First-principles data

r²SCAN predicts that K2NaPuF8 [I4/mmm] has a calculated smallest direct band-gap energy E_g,dir of 1.66 eV.
BEEF-vdW gives rhombohedral LaYCI2 [R3m, rhombohedral] a cell volume per atom of 31.0 A^3/atom.